Computed values

r²SCAN predicts that InAlNSb (P3m1, no. 156) (remark: doubtful: it includes the strain energy of another functional's geometry) has an energy of formation of -0.11 eV/atom.
PBEsol gives LaSc<sub>3</sub>P<sub>4</sub> (Pm-3m, no. 221) an energy of formation of -1.40 eV/atom.
r²SCAN gives CdBi<sub>2</sub>O<sub>6</sub> (P-31m, no. 162) (remark: doubtful: it includes the strain energy of another functional's geometry) an energy of formation of -0.99 eV/atom.
PBEsol predicts that TiRuAl (I4mm, no. 107) has an energy of formation of -0.59 eV/atom.